Calculated properties

With PBEsol, we obtain for Pb4Zn4Se2Te3S3 (space group Pm) (at the lattice parameters of Pb4Sn4Se2Te3S3) (remark: doubtful: the result may have an error that comes from the set-up or the analysis) an avg. 1NN shell distance (Zn site) of 2.883 Å.

With evGW0@PBEsol, we obtain for Na4NiPtSe4 (space group Cm) a calculated VBM–CBM gap of 1.40 eV.

With HSE03, we obtain for Pd2Sn (space group P63/mmc) a DOS near E_F (about ±0.2 eV) of 0.351 states/eV per atom.

Calculations on FePt3Pd8 (space group P2/m) (at the lattice parameters of FePt3Ni8) with PBEsol yield a DOS near E_F (about ±0.4 eV) of 1.088 states/eV per atom, a near-E_F spin polarization of -3.85 % and a largest single-site spin moment (m_max) of 2.823 μ_B.